[r2SCAN] NaScHfO₄ (Amm2): volume = 12.1 Å³ per atom